Computed values

monoclinic InTa₄ (C2/m, No. 12) / DFT-r2SCAN / bulk elastic modulus: 176 GPa